Computed values

K2PO3F (space group Pnma), (101) surface, ending in 2 O over K | r²SCAN | γ_surf: 0.40 J/m2
ThBi2 (101) (space group P4/nmm, tetragonal), outermost layer Bi, subsurface Bi and Th | r2SCAN+rVV10 | γ_surf: 1.05 J/m2
CsCl-type YMg (110), outermost layer YMg, subsurface YMg | r²SCAN | γ_surf: 1.05 J/m2
CaBiCuS3 (100) (space group P2_1/m, monoclinic), outermost layer Cu, subsurface S | r²SCAN | γ_surf: 0.45 J/m2
Y4Se2S (10-17) (space group R-3m, rhombohedral), outermost layer Y2Se, subsurface S | r2SCAN+rVV10 | γ_surf: 0.78 J/m2
MoSe2 (space group P-6m2), (0001) surface, ending in Se over Mo | r2SCAN+rVV10 | γ_surf: 0.12 J/m2
BaZn3ScGaO7 (10-10) (space group P6_3mc, hexagonal), outermost layer 2 O, subsurface BaZnScO | r²SCAN | γ_surf: 1.26 J/m2
Rh2P (space group Fm-3m), (110) surface, ending in Rh2P over Rh2P | r²SCAN | γ_surf: 1.85 J/m2